At the PBEsol on HSE06 geometries level, arsenic replacing silicon neighboring fluorine replacing oxygen (As_Si–F_O) in α-quartz silica (space group P3₂21, no. 154) (charge +1, spin 1/2, about C1 symmetry, nucleus: O with 1 Si at 1.67 Å and 1 As at 1.71 Å, 1.71 Å from the atom with the most spin) (remark: this charge is never the stable one) shows an isotropic hyperfine parameter a for ¹⁷O of -25.7 MHz, an anisotropic part b of the ¹⁷O hyperfine interaction (A∥ = a_iso + 2b) of -27.3 MHz, a nuclear quadrupole coupling constant of ¹⁷O of -7.34 MHz and an atomic spin population (Voronoi partitioning) of 0.155 electrons.

According to DD-PBE0 on HSE06 geometries, silicon replacing hafnium (Si_Hf) in monoclinic hafnium oxide (charge +1, spin 1/2, about C1 symmetry, nucleus: O with 1 Si at 1.79 Å and 2 Hf at 2.39 to 2.51 Å, 2.19 Å from the atom with the most spin) has an isotropic hyperfine parameter a for ¹⁷O of -57.4 MHz, an anisotropic part b of the ¹⁷O hyperfine interaction (A∥ = a_iso + 2b) of -72.6 MHz, a nuclear quadrupole coupling constant of ¹⁷O of 7.37 MHz and an atomic spin population (Voronoi partitioning) of 0.448 electrons.

At the HSE level, an oxygen divacancy (V_O–V_O) in sapphire (alumina) (charge +1, spin 1/2, about Ci symmetry, nucleus: O with 4 Al at 1.83 to 2.01 Å, 3.57 Å from the atom with the most spin, mean of 2 alike) shows an isotropic hyperfine parameter a for ¹⁷O of -7.85 MHz, an anisotropic part b of the ¹⁷O hyperfine interaction (A∥ = a_iso + 2b) of -1.63 MHz, a nuclear quadrupole coupling constant of ¹⁷O of 2.27 MHz, a ηQ of 0.59, an atomic spin population (Voronoi partitioning) of 0.016 electrons and an atomic s spin population ρs (PAW sphere) of 0.001 electrons.